InPS4 (I-4)
functional: r2SCAN
net moment: 0.00 μB per atom

tetragonal Tl$_{2}$HgSiSe$_{4}$ (I$\bar{4}$2m, #121)
functional: r2SCAN
net moment: 0.00 μB per atom

orthorhombic MnFeAl (Pmmm, #47)
functional: r2SCAN
net moment: 1.85 μB per atom

hexagonal CePt$_{4}$B (P6/mmm, #191)
functional: r2SCAN
remark: the magnetic order is undecided
net moment: 0.16 μB per atom

triclinic copper(II) hexafluorotitanate (CuTiF$_{6}$) (P$\bar{1}$, #2)
functional: r2SCAN+rVV10
net moment: 0.00 μB per atom

orthorhombic Sb$_{4}$Te$_{2}$SeS$_{3}$ (Pmc2$_{1}$, #26)
functional: r2SCAN+rVV10
net moment: 0.00 μB per atom

monoclinic Ta$_{2}$PdS$_{6}$ (C2/m, #12)
functional: optB86b-vdW
net moment: 0.00 μB per atom

orthorhombic nickel tellurite (NiTeO$_{3}$) (Pnma, #62)
functional: r2SCAN+U+rVV10
net moment: 0.00 μB per atom